First-principles data

* an O vacancy near the interface of amorphous SiO2 on amorphous InGaZnO4, 5.6 Å into the amorphous SiO2 from interface 2, at a site bonded to 2 Si: HSE (remark: one site in one model; one charge is only metastable; not converged with the cell's size; this method missed its lab check) thermodynamic transition level ε(+2/+1) relative to the valence band maximum of amorphous InGaZnO4 3.98 eV, thermodynamic transition level (+2/+1), energy below the conduction band minimum of amorphous InGaZnO4 -1.35 eV, thermodynamic transition level ε(+2/+1) relative to the valence band maximum of amorphous SiO2 4.76 eV, thermodynamic transition level (+2/+1), energy below the conduction band minimum of amorphous SiO2 2.71 eV
* V_O–2Cl complex near the interface of a-Al2O3 on a-InGaZnO4, in the amorphous InGaZnO4, 0.2 Å away from interface 1: r²SCAN (remark: one site in one model; a metastable level in HSE06; the glass itself may hold the carrier; the same calculation in HSE06 missed its lab check) thermodynamic transition level ε(+2/+1) relative to the valence band maximum of amorphous InGaZnO4 0.79 eV, thermodynamic transition level ε(+1/0) relative to the valence band maximum of amorphous InGaZnO4 0.22 eV